Calculated properties

When Au substituting for Pt in BaPt2Zn4 (space group P42/mnm) (1 in 8) is calculated with LDA, the average DOS within approximately ±0.4 eV of the Fermi level is 0.308 states/eV per atom.

We ran HSE06 on Cu_Mo (site 1 of 2) in MoN (space group P31c) (substitution level 1/16) and found that its average DOS within approximately ±0.4 eV of the Fermi level is 0.281 states/eV per atom.

When C substituting for N (next to 1 Al) in In3AlN3P (space group P3m1) (1 in 12) is calculated with LDA, the average DOS within approximately ±0.4 eV of the Fermi level is 0.077 states/eV per atom.

We ran OFR2 on InAu (space group Pm-3m) and found that its average DOS within approximately ±0.4 eV of the Fermi level is 0.395 states/eV per atom and its mixing enthalpy (reference states: Au and In, both in space group Im-3m) is -131.0 meV per atom.

When Ga_Ta (6-fold site) in epsilon-TaN (space group P-62m) (substitution level 1/18) is calculated with PBEsol, the average DOS within approximately ±0.4 eV of the Fermi level is 0.136 states/eV per atom.

When TaNbFe2B2 (space group Amm2) is calculated with r2SCAN, the average DOS within approximately ±0.4 eV of the Fermi level is 0.340 states/eV per atom, the spin polarization around the Fermi energy is -14.93 % and the maximum local spin moment is 2.623 μB.

When Cu14InGa (space group P4/mmm) is calculated with WC, the average DOS within approximately ±0.4 eV of the Fermi level is 0.282 states/eV per atom.

When BaCaAu2 (space group P4/mmm) is calculated with HISS, the average DOS within approximately ±0.4 eV of the Fermi level is 0.562 states/eV per atom.